Computed values

chalcopyrite CuGaTe2 (I-42d), temperature: 300
functional: HSE06 hybrid DFT
lattice thermal conductivity along the c axis at 300 K (BTE, HSE06): 10.26 W/(m K)
observed: thermal conductivity 0.064 W/(cm K) (chalcopyrite)